Simulation summary

Hf<sub>3</sub>Zn<sub>2</sub>In intermetallic, (101) film, approximately 12 Å in thickness, {301}-oriented with respect to the parent tetragonal axes by AM05 => work function 3.5 eV
Nb2GaC MAX phase in P63/mmc, (11-20) surface, 4.7 Å film by DFT-HSE06 => work function 3.6 eV
tetragonal scandium niobium silicide Sc<sub>2</sub>NbSi<sub>2</sub>(100) surface in #127, film thickness 13.7 Å by DFT-r2SCAN => work function 3.6 eV
hexagonal Fe<sub>6</sub>Ge<sub>2</sub>P(10-10) surface in #189, film thickness 16.4 Å by DFT-HSE06 => work function 4.5 eV
Mo2VSe5Te in Cm, sheet, 2 layers by BEEF-vdW (remark: doubtful) => work function 5.6 eV
orthorhombic tungsten titanium oxide WTiO<sub>4</sub>(100) surface in #18, film thickness 11.6 Å by DFT (LDA) => work function 5.6 eV
TiNb intermetallic, (110) film, t ≈ 14 Å, outermost Nb atoms replaced with Fe by DFT-r2SCAN (remark: doubtful) => work function 3.9 eV
rhombohedral SrNiCu<sub>2</sub> intermetallic in #166, (11-20) slab, film thickness 6.2 Å by DFT-PBEsol => work function 3.7 eV
D022 Ni<sub>3</sub>W(100) surface, film thickness 5.3 Å by DFT-PBEsol => work function 4.9 eV
zirconium chloride ZrCl, neutral point defect Va<sub>Cl</sub> in a sheet, periodic cell with 36 atoms by DFT-HSE06 (remark: doubtful) => work function 4.4 eV
Sr2Ag2In in C2/c, (100) surface, 20.5 Å film by r2SCAN+D4 => work function 2.4 eV
Zr<sub>3</sub>Se<sub>4</sub>Te<sub>2</sub>, sheet by DFT-PBEsol => work function 5.1 eV
hexagonal La<sub>6</sub>IrSn<sub>2</sub> intermetallic in #189, (10-10) slab, film thickness 22.0 Å by r2SCAN+SOC => work function 2.5 eV
tetragonal tantalum aluminum oxide Ta<sub>2</sub>AlO<sub>6</sub>(100) surface in #136, film thickness 7.0 Å by TASK => work function 3.5 eV
monoclinic niobium chromium telluride NbCrTe<sub>5</sub>(100) surface in #11, film thickness 8.8 Å by MS-B86bl => work function 4.8 eV
Ba3MnN3 in P63/m, (0001) surface, 5.4 Å film by r2SCAN+SOC => work function 2.3 eV
orthorhombic NiSbAs(110) surface in #31, film thickness 8.9 Å by HSE03+SOC => work function 4.7 eV
rhombohedral LaPt<sub>4</sub>Zn<sub>2</sub>Al intermetallic in #166, (10-10) slab, film thickness 3.7 Å by DFT-HSE06 => work function 3.5 eV
tetragonal MgScHf intermetallic in #129, (100) slab, film thickness 9.5 Å by DFT-r2SCAN => work function 3.4 eV
tetragonal BaMgGaSn<sub>2</sub> intermetallic in #119, (100) slab, film thickness 4.7 Å by DFT-r2SCAN => work function 3.2 eV
orthorhombic SrAgZn<sub>2</sub>In intermetallic in #44, (100) slab, film thickness 8.6 Å by WC => work function 3.5 eV
rhombohedral lanthanum palladium boride La<sub>2</sub>Pd<sub>6</sub>B(0001) surface in #166, film thickness 20.5 Å by HSEsol => work function 3.9 eV
orthorhombic HfZrBi intermetallic in #62, (100) slab, film thickness 11.2 Å by DFT-PBEsol => work function 3.3 eV
orthorhombic In<sub>3</sub>AgAu<sub>2</sub>YCa<sub>2</sub>(010) surface in #38, film thickness 20.3 Å by DFT (LDA) => work function 3.4 eV
ScZrNi2 in Fm-3m, (110) surface, 8.9 Å film by DFT-r2SCAN => work function 3.6 eV
rhombohedral Ni<sub>3</sub>Se<sub>2</sub>(0001) surface, film thickness 14.2 Å by DFT-HSE06 => work function 5.4 eV
monoclinic iron cobalt germanide Fe<sub>5</sub>Co<sub>4</sub>Ge(100) surface in #12, film thickness 11.5 Å by DFT-PBEsol => work function 4.5 eV
PuPt2Si2 in P4/nmm, (100) surface, 4.2 Å film by DFT-PBEsol (remark: not the ground state) => work function 4.3 eV
hexagonal SrLaIn intermetallic in #194, (11-20) slab, film thickness 11.2 Å by r2SCAN+SOC => work function 3.2 eV
tetragonal HfRhNiZn intermetallic in #119, (100) slab, film thickness 10.1 Å by DFT-r2SCAN => work function 4.3 eV
monoclinic ordered CoSn<sub>0.5</sub>Ge<sub>0.5</sub>(001) surface in #14, film thickness 8.1 Å by DFT-HSE06 => work function 4.5 eV
Ir2Co5 in C2/m, (001) surface, 16.8 Å film by DFT-r2SCAN => work function 4.7 eV